Within ωB97X-D3(BJ), the transition state of the gas-phase protolysis WH2Cp2 + CH3SH → WH2(CH3S)Cp + CpH (on the singlet potential energy surface) is found to have a W-C distance (breaking bond) of 2.12 Å, a W-C Mayer bond order (breaking bond) of 2.17, a H-S distance (breaking bond) of 1.59 Å, a H-S Mayer bond order (breaking bond) of 0.49, a W-S distance (forming bond) of 2.43 Å and a W-S Mayer bond order (forming bond) of 0.81.